According to r2SCAN shifted to the HSE06 gap, Tb2O2Te [I4/mmm] has a refractive index at 589 nm (E ⊥ c) of 2.80 and an index of refraction along c at a wavelength of 589 nm of 2.45.
At the r2SCAN+rVV10 shifted to the HSE06 gap level, CdCaRbCl$_{5}$ [C2/c] shows a refractive index at 589 nm in a direction 10° from the a axis of 1.65, a refractive index n along [010] at λ = 589 nm of 1.66 and an index of refraction at 589 nm almost perpendicular to the ab-plane of 1.68.
At the r2SCAN shifted to the HSE06 gap level, Cs2Pa3IrO12 [C2/m] shows an index of refraction at 589 nm almost perpendicular to the ab-plane of 2.06, a refractive index n along [010] at λ = 589 nm of 2.37 and a refractive index at 589 nm in a direction 6° from the a axis of 2.51.
At the r2SCAN shifted to the HSE06 gap level, NpCrHgO$_{6}$ [C2/c] shows a RI at 589 nm (33° from the c axis) of 2.30, a refractive index n along [010] at λ = 589 nm of 2.84 and a refractive index at 589 nm in a direction 32° from the a axis of 2.89.
At the r2SCAN shifted to the HSE06 gap level, Sc4O4Se3 [Amm2] shows an index of refraction along a at a wavelength of 589 nm of 7.53, a refractive index n along [010] at λ = 589 nm of 2.86 and an index of refraction along c at a wavelength of 589 nm of 2.66.
At the r2SCAN shifted to the HSE06 gap level, MgLaPH$_{2}$ [P4mm] shows a refractive index at 589 nm (E ⊥ c) of 3.55 and an index of refraction along c at a wavelength of 589 nm of 2.79.
At the r2SCAN+rVV10 shifted to the HSE06 gap level, HfGa$_{2}$Br$_{4}$Cl$_{2}$ [C2/m] shows a refractive index at 589 nm normal to the ab plane of 2.14, a refractive index n along [010] at λ = 589 nm of 2.18 and an index of refraction along a at a wavelength of 589 nm of 2.26.
According to r2SCAN shifted to the HSE06 gap, In$_{3}$LiCs$_{2}$F$_{12}$ [R$\bar{3}$m] has a refractive index at 589 nm (E ⊥ c) of 1.45 and an index of refraction along c at a wavelength of 589 nm of 1.48.
According to r2SCAN shifted to the HSE06 gap, Mg$_{2}$BaH$_{6}$ [P4/mmm] has a refractive index at 589 nm (E ⊥ c) of 1.92 and an index of refraction along c at a wavelength of 589 nm of 1.88.
At the r2SCAN+U shifted to the HSE06 gap level, ScCo$_{7}$Ca$_{12}$O$_{24}$ [C2] shows a RI at 589 nm (35° from the c axis) of 2.35, a refractive index n along [010] at λ = 589 nm of 2.47 and a refractive index at 589 nm in a direction 38° from the a axis of 2.78.
According to r2SCAN shifted to the HSE06 gap, Cd3(BO3)(PO4) [Pna21] has an index of refraction along a at a wavelength of 589 nm of 1.77, a refractive index n along [010] at λ = 589 nm of 1.81 and an index of refraction along c at a wavelength of 589 nm of 1.80.
At the r2SCAN shifted to the HSE06 gap level, KF$_{2}$ [C2] shows a RI at 589 nm (10° from the c axis) of 1.33, a refractive index (589 nm, nearly ⊥ bc plane) of 1.55 and a refractive index n along [010] at λ = 589 nm of 1.58.